Computed values

Formula  Space group  Case  Functional  Volume per atom [Å3/atom]
W2Nb  Cmcm  (100)-plane biaxial strain: -2.4%  HISS+SOC  15.9
SrCa2F6  P-31m  (0001)-plane biaxial strain: +0.8%  HISS  17.0
ReFe4  I4/mmm  -  TM  11.8
Sc2AgZn  Cmcm  -  PBEsol  18.7
MgHg5Se4Te2  P31m  -  r2SCAN+D3(BJ)  30.4
Ag2S3Mo3O16  C2  -  r2SCAN  14.1
SnGe2Si6C  Cm  -  PET-MAD-S 1.6 (machine-learned potential)  19.7
Ca3GaO  Pm-3m  -  HSE06  22.0
ordered Hf0.75Ti0.25O2  Immm  -  TM  12.0
KNa2Au3SbAs  R3m  -  WC  24.8
Y2CoNiIn4  Amm2  -  AM05  20.0
ordered Sn0.125Ge0.25Si0.625  P-42m  +2% axial strain in the [001] direction  r2SCAN  22.6